Simulation summary

a-InGaZnO<sub>4</sub> (cooling rate 270 K/ps), O atom (bonded to 2 In, 1 Ga and 1 Zn; 2.85 Å from the defect) at an O vacancy (charge +2; the missing O was bonded to 2 In and 1 Ga; nearest metals Ga at 1.9 Å, In at 2.4 Å, In at 2.6 Å, Ga at 3.5 Å and Ga at 3.5 Å); r2SCAN (remark: such values missed their lab check; a learned potential made the glass); ¹⁷O quadrupolar coupling constant C_Q 3.79 MHz; quadrupole asymmetry parameter η 0.36